Simulation summary

Compound & Functional & Energy barrier for interlayer sliding [meV Å⁻²] & Interlayer sliding barrier (at the harder gap if there are two) [meV Å⁻²] \\
\hline
orthorhombic germanium selenide & r2SCAN+rVV10 & 6.22 & 6.22 \\